DFT results

- SrAgSi (P6₃/mmc), Cᵢ⁰, 24-atom supercell, elemental reference states: rev-vdW-DF2 (remark: doubtful: it includes the strain energy of another functional's geometry) defect formation energy 2.14 eV
- ordered PbSnS₀.₅Se₁.₅ (R3̄m), V_{Sn}⁰, 32-atom supercell, elemental reference states: PBEsol defect formation energy 1.35 eV
- BaPd₅Au₇ (C2), V_{Au}⁰ (next to 8 Au, 1 Ba and 5 Pd), 26-atom supercell, elemental reference states: r2SCAN defect formation energy 0.81 eV
- In₂GaAl₃Sb₆ (Pmm2), Ga_{In}⁰, 48-atom supercell, elemental reference states: PBEsol+D3(BJ) (remark: doubtful: it includes the strain energy of another functional's geometry) defect formation energy 0.00 eV
- Ge₂Bi₂Te₅ (P1), Bi_{Te}⁰ (site 5 of 10), 36-atom supercell, elemental reference states: PBEsol defect formation energy 0.94 eV
- Ba₂MgAl₃Ge₄ (P4̄m2), V_{Ge}⁰ (site 2 of 3), 30-atom supercell, elemental reference states: r2SCAN defect formation energy 0.65 eV
- Ga₅Al₂N₅P₂ (P1), V_{Al}⁰ (4-fold site), 28-atom supercell, elemental reference states: PBEsol defect formation energy 4.19 eV
- VMo8 (I4/mmm), neutral Mo vacancy (next to 6 Mo and 2 V), 27-atom cell, Mo-rich: r2SCAN+SOC (remark: doubtful: it includes the strain energy of another functional's geometry) defect formation energy 3.68 eV
- HgSnAs2 (I-42d), neutral He interstitial, 32-atom cell, from the pure elements: r2SCAN defect formation energy 0.57 eV
- YRuZn2 (I4/mmm), neutral Zn vacancy, 32-atom cell, from the pure elements: MACE-MPA-0 (machine-learned potential) defect formation energy 0.94 eV
- Cd2Hg2STe3 (Pmm2), neutral Hg vacancy (next to 4 Te), 32-atom cell, from the pure elements: r2SCAN defect formation energy 1.93 eV
- HfTi₂VO₈ (Cm), v_{O}⁰ (site 3 of 8), 36-atom supercell, elemental reference states: r2SCAN+D3(BJ) (remark: doubtful: it includes the strain energy of another functional's geometry) defect formation energy 4.99 eV
- BaCuPS4 (I-4), neutral Cu vacancy, 28-atom cell, from the pure elements: vdW-DF-cx (remark: doubtful: it includes the strain energy of another functional's geometry) defect formation energy 0.14 eV
- LiZnBO₃ (P1̄), V_{O}⁰ (site 5 of 6), 48-atom supercell, elemental reference states: r2SCAN+D3(BJ) defect formation energy 5.72 eV
- Ra2ScWO6 (Fm-3m), neutral Ra vacancy, 40-atom cell, from the pure elements: optPBE-vdW (remark: doubtful: it includes the strain energy of another functional's geometry) defect formation energy 2.91 eV
- PbCdSn₂Se₄ (P2/m), Sn_{Cd}⁰, 32-atom supercell, elemental reference states: WC (remark: doubtful: it includes the strain energy of another functional's geometry) defect formation energy -0.08 eV